Calculated properties

[r²SCAN+rVV10] single Al adatom at an A-type step on Al(111) with Ag in every other edge site (remark: the adatom is metastable, as it's lower once it enters or rearranges the surface; the added element's arrangement is assumed): shortest distance to an Al atom at the bottom of the step = 2.68 Å, magnitude of the Hirshfeld-partitioned spin moment at the step foot = 0.00 μ_B